Computed values

Compound  Space group  System  experiment  Functional  Remark  Result
cubic VKCl6  #216  neutral K monovacancy, 32-atom cell  -  r²SCAN-L  doubtful  net spin moment of the cell 1 μB
orthorhombic ordered CdS0.6Se0.4  #44  (010) surface, 10.5 Å film  -  PBEsol+D3(BJ)  -  calculated smallest direct gap 1.383 eV
tetragonal AgLa3Mg2  #123  (101) surface, 11.0 Å film  -  HSEsol  -  calculated band gap 0.00 eV
Cu3Au-type Pt3Cr  -  (311) surface, 4.7 Å film  -  HSE06  -  calculated band gap 0.00 eV
orthorhombic ZnCu2Au  #25  (110) surface, 10.8 Å film  -  HSE06  -  density of states within about 0.2 eV of the Fermi level 0.278 states/eV per atom
tetragonal GaAu5Ba2  #107  (100) surface, 9.8 Å film  -  HSE12  -  calculated band gap 0.00 eV
NaScAsPO7  P1  -  -  r²SCANh  -  calculated band gap 5.98 eV
monoclinic AgCuAu2Ge8P8  #3  -  -  BEEF-vdW  doubtful: it includes the strain energy of another functional's geometry  energy of mixing from AuAgGe4P4 and AuCuGe4P4 in the P2/c structure 0.496 meV/atom
BiAs2S4  P1  Ge substituting for Bi (site 1 of 2), 1 in 4  -  PBEsol+D3(BJ)  doubtful: it includes the strain energy of another functional's geometry  substitution energy 0.73 eV
tetragonal Ag3LiSr4Te4F4  #121  -  -  PET-MAD-S 1.6 (machine-learned potential)  -  volume 22.7 Å³ per atom
hexagonal Sn2Ni4YLa  #187  (11-20) surface, 8.7 Å film  -  r²SCAN  -  mean distance to the nearest neighbour 2.589 Å; distance between the film's outermost nuclei 6.811 Å; shortest distance between two atoms 2.511 Å
orthorhombic Al2GaP3  #20  (110) surface, 5.2 Å film  -  r²SCAN  -  electron affinity 4.00 eV
AuMgBa  -  (101)-oriented film, about 12 Å thick (on the ordered crystal's own axes), with Ge for the outermost Au  -  HSE06  -  work function 3.49 eV
monoclinic VCa2O3  #12  -  -  r²SCAN+D3(BJ)-ATM  -  largest spin moment on one atom 2.303 μB
L12 Pd3V  -  (111) surface, 11.1 Å film  -  r²SCAN+rVV10  -  density of states within about 0.2 eV of the Fermi level 0.840 states/eV per atom; spin polarisation near the Fermi level 56.01 %; largest spin moment on one atom 2.117 μB
trigonal Co4WNb  #164  Co-site Pd (site 1 of 3), 1 in 24  -  HSE06  -  density of states within about 0.4 eV of the Fermi level 0.758 states/eV per atom
monoclinic NbVO4  #12  (110) surface, 7.3 Å film  -  HSE06  -  surface energy 0.72 J/m²
HfNb2Mo3  P4/mmm  Mn substituting for Nb, 1 in 8  -  PBEsol  -  density of states within about 0.4 eV of the Fermi level 0.901 states/eV per atom
orthorhombic Zn3Pd8P2  #65  (010) surface, 12.7 Å film  -  r²SCAN  -  density of states within about 0.2 eV of the Fermi level 0.234 states/eV per atom
ε-InSe  P-6m2  V substituting for Se (site 1 of 2), 1 in 16  -  LDA  doubtful: the moment doesn't fit the electron count, so bands are partly filled on this k-mesh  calculated gap between filled and empty levels 0.000 eV
tetragonal Al3AgBa  #107  -  -  WC  -  density of states within about 0.4 eV of the Fermi level 0.459 states/eV per atom
triclinic Al5InP2As4  #1  -  -  r²SCAN+D3(BJ)-ATM  -  calculated widest gap near the Fermi level 1.985 eV; calculated gap between filled and empty levels 1.985 eV
YMoO3  Pnma  -  -  HSE06  not the ground state  volume 12.2 Å³ per atom
triclinic ordered In0.5Ga0.5Se0.875Te0.125  #1  neutral Te antisite on the In site (site 4 of 4), 32-atom cell, from the pure elements  -  PBEsol+D3  doubtful: it includes the strain energy of another functional's geometry  formation energy 2.11 eV
rhombohedral GaZn2PtSc4  #166  Sc-site Lu (8-fold site), 1 in 16  -  HSE06  -  substitution energy 0.19 eV
chalcopyrite SnCdAs2  -  Cd-site Li, 1 in 8  undoped SnCdAs2 (chalcopyrite, I-42d): band gap = 0.26 eV  HSE06  -  calculated widest gap near the Fermi level 0.437 eV; calculated gap between filled and empty levels 0.000 eV
Ti2Pt2In  P4/mbm  (100) surface, 7.4 Å film  -  HSEsol  -  calculated band gap 0.00 eV
orthorhombic ZnNi3Ca2Si4  #21  Ni-site Pt (4-fold site), 1 in 9  -  LDA  doubtful: it includes the strain energy of another functional's geometry  substitution energy -0.94 eV
monoclinic AuSrO2  #12  neutral O monovacancy (4-fold site), 24-atom cell  -  HSE06  -  calculated widest gap near the Fermi level 2.200 eV; calculated gap between filled and empty levels 2.200 eV
AuSnSbTe3  P21/m  (010) surface, 4.3 Å film  -  vdW-DF2  -  electron affinity 4.17 eV
orthorhombic SnPtSe  #29  -  -  PET-OMat-S (machine-learned potential)  -  volume 21.4 Å³ per atom
AlB2-type CrB2  -  (11-20) surface, 4.4 Å film  -  PBEsol  -  mean distance to the nearest neighbour 1.867 Å; distance between the film's outermost nuclei 3.068 Å; shortest distance between two atoms 1.703 Å